We ran r2SCAN on r2SCAN+rVV10 geometries on the adsorbed product of the step AlMe3 → AlMe2* + Me* on bare Pd(111) (coverage 0.95 per nm²) (remark: the product may have lower forms) and found that its work function with the adsorbate present is 4.66 eV.